| Formula | Space group | Theory | Remark | net spin moment [Bohr magnetons per atom] |
|---|---|---|---|---|
| Lu2CoGe2 | C2/m | r2SCAN meta-GGA | the magnetic order is undecided | 0.0 |
| hexagonal lithium peroxide | P6_3/mmc | PBE0 | - | 0.0 |
| LuFe4Al8 | I4/mmm | r2SCAN meta-GGA | - | 0.5 |
| β-copper pyrovanadate | - | r2SCAN+U | - | 0.0 |
| Sc3SeS2 | P63mc | r2SCAN meta-GGA | - | 0.0 |
| Pb15TiO17 | Pmm2 | r2SCAN meta-GGA | - | 0.0 |
| BaGe2P2 | P4_2mc | r2SCAN+rVV10 | - | 0.0 |
| LaRhGa4Ge2 | R-3m | r2SCAN meta-GGA | - | 0.0 |